- SrPbH6 [R-3]: DFT (r2SCAN) density of states within about 0.2 eV of the Fermi level 0.059 states/eV per atom, shear modulus (Hill average) 19.73 GPa, Young's modulus (Hill average) 48.84 GPa, elastic constant C11 60.78 GPa, elastic constant C12 10.79 GPa, elastic constant C13 8.32 GPa
- C5Mo2Si2W [No. 160]: SG4 density of states within about 0.2 eV of the Fermi level 0.459 states/eV per atom
- IrTi2 [No. 140], lattice parameters set to Zr2Ir values: vdW-DF2 density of states within about 0.2 eV of the Fermi level 1.329 states/eV per atom
- Cd2S2SeSn [No. 107], (110) plane strained biaxially by +1.5%: revTPSS density of states within about 0.2 eV of the Fermi level 0.144 states/eV per atom